We ran HSE06 on RaTe3 (space group P-42_1m, #113) and found that its calculated band gap is 1.60 eV.